DFT results

We ran r²SCAN on Ga<sub>3</sub>Bi intermetallic in #194 (remark: doubtful: it includes the strain energy of another functional's geometry) and found that its formation energy is 0.21 eV atom⁻¹.
We ran HSE on Ca<sub>2</sub>SnS<sub>4</sub> (calcium tin sulfide) in #55 and found that its formation energy is -1.47 eV atom⁻¹.